compound & space group & functional & heat of formation [eV/atom] \\
\hline
ZnSiN$_2$ & R3m, #160 & r2SCAN & -0.6 \\
SrO$_3$ & Aea2, #41 & r2SCAN+D4 & -1.5 \\
SrZnGeS$_4$ & I$\bar{4}$, #82 & r2SCAN & -1.2 \\
BaCu$_3$In & I4mm, #107 & LDA & 0.0 \\